Calculated properties

Sn4SiGe3 [Pm], neutral germanium vacancy (next to 1 Si and 3 Sn), 32-atom cell, from the pure elements by AM05 (remark: doubtful: it includes the strain energy of another functional's geometry) → formation enthalpy 0.6 eV
(11-20) WC-type RuB surface, 5.7 Å film by GGA-PBEsol → specific surface energy 3.4 J/m²
(100) LaCuIn3 surface [I4mm], 4.5 Å film by WC (remark: doubtful: it includes the strain energy of another functional's geometry) → specific surface energy 1.0 J/m²
(001) Mn2VS4 surface [C2/m], 5.2 Å film by GGA-PBEsol → average nearest-neighbor distance ⟨dNN⟩ 2.150 angstrom, slab thickness d between the centres of the outermost atoms 4.381 angstrom, minimum interatomic distance 2.107 angstrom
RbAgC2 [P4/mmm] by HSE → calculated bandgap energy 3.6 eV
(110) YbHg surface [Pm-3m], 15.6 Å film by r2SCAN+SOC (remark: doubtful) → DOS near EF (about ±0.2 eV) 4.828 states/eV per atom
Cd4ZnS4Te [R3m] by GGA-PBEsol → lowest zone-center optical phonon frequency (negative if imaginary) 21.36 1/cm
Nb14MoRh [P4/mmm], neutral niobium vacancy (site 2 of 5), 32-atom cell by r²SCAN → DOS near EF (about ±0.4 eV) 0.948 states/eV per atom
ZrPt5As [P4/mmm], neutral platinum-on-zirconium antisite, 28-atom cell by HSE → DOS near EF (about ±0.4 eV) 0.278 states/eV per atom
BaAuGe [P-6m2] by HSE → DOS near EF (about ±0.2 eV) 0.659 states/eV per atom, average electron speed at the Fermi level 4.577 10⁵ m/s
MgBeSi2As3P [P1] by HSE → directionally averaged hole effective mass (harmonic mean) 0.311 mₑ, mixing enthalpy with respect to I-4 MgBeSi2As4 and I-4 MgBeSi2P4 3.056 meV per atom
La3Ni7Cu2 [C2/m] by r²SCAN → minimum interatomic distance 2.480 angstrom